NaK$_2$Cl$_3$ [P-3m1, trigonal], S substitutional on Cl (next to 6 K), 1 out of 12
functional: GGA-PBEsol
energy of substitution: 3.56 eV